{"formula": "tetra-auricupride (AuCu)", "case": "biaxially strained by -4.5% in the (100) plane, cell otherwise fixed", "xc": "HLE17", "density of electronic states g(E) within roughly 0.2 eV on either side of the Fermi level [states/eV per atom]": 0.242, "avg. Fermi velocity vF [10⁵ m/s]": 13.66}
{"formula": "CoCuP", "sg": "#216", "xc": "LDA", "density of electronic states g(E) within roughly 0.2 eV on either side of the Fermi level [states/eV per atom]": 0.760, "avg. Fermi velocity vF [10⁵ m/s]": 4.706}